Calculated properties

Q: What does r²SCAN give for GdPt2Si2 (space group P4/nmm)?
A: The phonon cutoff frequency is 389 cm^-1, the average phonon frequency is 184 cm^-1, the ΘD from the first moment of the phonon DOS is 352 K, the maximum phonon gap is 128 cm^-1, the phonon zero-point energy EZP is 34.1 meV per atom and the specific heat at constant volume at 298 K is 0.190 J g⁻¹ K⁻¹.

Q: What does r2SCAN+rVV10 give for PbRbI3 (space group No. 62)?
A: The phonon cutoff frequency is 124 cm^-1, the maximum ωLO(Γ) is 124 cm^-1, the average phonon frequency is 62 cm^-1, the ΘD from the first moment of the phonon DOS is 119 K, the maximum phonon gap is 0 cm^-1 and the phonon zero-point energy EZP is 11.5 meV per atom.

Q: What does r2SCAN+rVV10 give for BS2 (space group P21/c)?
A: The phonon cutoff frequency is 1017 cm^-1, the maximum ωLO(Γ) is 1017 cm^-1, the average phonon frequency is 406 cm^-1, the ΘD from the first moment of the phonon DOS is 779 K, the maximum phonon gap is 323 cm^-1 and the phonon zero-point energy EZP is 75.5 meV per atom.

Task: estimate the r²SCAN result for Cu2SrGeS4 (space group No. 5).
Answer: phonon cutoff frequency 411 cm^-1, maximum ωLO(Γ) 411 cm^-1, average phonon frequency 191 cm^-1, ΘD from the first moment of the phonon DOS 366 K, maximum phonon gap 19 cm^-1 and phonon zero-point energy EZP 35.4 meV per atom

Q: What does r²SCAN give for ordered Ga0.125Al0.875N (space group No. 8)?
A: The phonon cutoff frequency is 904 cm^-1, the maximum ωLO(Γ) is 904 cm^-1, the average phonon frequency is 518 cm^-1, the ΘD from the first moment of the phonon DOS is 993 K, the maximum phonon gap is 22 cm^-1 and the phonon zero-point energy EZP is 96.2 meV per atom.

Q: What does r2SCAN+rVV10 give for Tl3SbS3 (space group No. 160)?
A: The phonon cutoff frequency is 343 cm^-1, the maximum ωLO(Γ) is 332 cm^-1, the average phonon frequency is 116 cm^-1, the ΘD from the first moment of the phonon DOS is 223 K, the maximum phonon gap is 83 cm^-1 and the phonon zero-point energy EZP is 21.7 meV per atom.

Q: What does r²SCAN give for Y4N2Se2S (space group C2/m)?
A: The phonon cutoff frequency is 694 cm^-1, the maximum ωLO(Γ) is 694 cm^-1, the average phonon frequency is 236 cm^-1, the ΘD from the first moment of the phonon DOS is 452 K, the maximum phonon gap is 51 cm^-1 and the phonon zero-point energy EZP is 43.8 meV per atom.

Task: estimate the r2SCAN+U result for MnKP4O12 (space group No. 12).
Answer: phonon cutoff frequency 1331 cm^-1

Task: estimate the r²SCAN result for RhSO4F (space group No. 2).
Answer: phonon cutoff frequency 1190 cm^-1, maximum ωLO(Γ) 1171 cm^-1, average phonon frequency 490 cm^-1, ΘD from the first moment of the phonon DOS 941 K, maximum phonon gap 297 cm^-1 and phonon zero-point energy EZP 91.2 meV per atom

Q: What does r²SCAN give for Gd2OSe2 (space group Pnma)?
A: The phonon cutoff frequency is 482 cm^-1, the maximum ωLO(Γ) is 482 cm^-1, the average phonon frequency is 178 cm^-1, the ΘD from the first moment of the phonon DOS is 341 K, the maximum phonon gap is 104 cm^-1 and the phonon zero-point energy EZP is 33.1 meV per atom.

Task: estimate the r²SCAN result for Dy2CuS2O14Te2 (space group No. 2).
Answer: phonon cutoff frequency 1247 cm^-1, maximum ωLO(Γ) 1247 cm^-1, average phonon frequency 424 cm^-1, ΘD from the first moment of the phonon DOS 814 K, maximum phonon gap 215 cm^-1 and phonon zero-point energy EZP 78.9 meV per atom

Q: What does r2SCAN+U give for KGe2V3O9 (space group No. 194)?
A: The phonon cutoff frequency is 1019 cm^-1, the average phonon frequency is 384 cm^-1, the ΘD from the first moment of the phonon DOS is 736 K, the maximum phonon gap is 181 cm^-1, the phonon zero-point energy EZP is 71.4 meV per atom and the specific heat at constant volume at 298 K is 0.575 J g⁻¹ K⁻¹.

Q: What does r²SCAN give for L12 Rh3Hf?
A: The phonon cutoff frequency is 243 cm^-1, the average phonon frequency is 153 cm^-1, the ΘD from the first moment of the phonon DOS is 293 K, the maximum phonon gap is 0 cm^-1, the phonon zero-point energy EZP is 28.4 meV per atom and the specific heat at constant volume at 298 K is 0.195 J g⁻¹ K⁻¹.
In experiments on Rh3Hf (Pm-3m), the Debye temperature is 400 K (Cu3Au type, calorimetric, annealed 3 h at 1700 °C, low-temperature specific heat).

Task: estimate the r²SCAN result for Ag2Al2Se3S (space group C2).
Answer: phonon cutoff frequency 457 cm^-1, maximum ωLO(Γ) 457 cm^-1, average phonon frequency 185 cm^-1, ΘD from the first moment of the phonon DOS 354 K, maximum phonon gap 81 cm^-1 and phonon zero-point energy EZP 34.4 meV per atom

Q: What does r2SCAN+rVV10 give for CaLi2Br4 (space group No. 12)?
A: The phonon cutoff frequency is 388 cm^-1, the maximum ωLO(Γ) is 388 cm^-1, the average phonon frequency is 159 cm^-1, the ΘD from the first moment of the phonon DOS is 305 K, the maximum phonon gap is 35 cm^-1 and the phonon zero-point energy EZP is 29.5 meV per atom.

Task: estimate the r²SCAN result for B2 InPd.
Answer: phonon cutoff frequency 169 cm^-1, average phonon frequency 103 cm^-1, ΘD from the first moment of the phonon DOS 198 K, maximum phonon gap 0 cm^-1, phonon zero-point energy EZP 19.2 meV per atom and specific heat at constant volume at 298 K 0.220 J g⁻¹ K⁻¹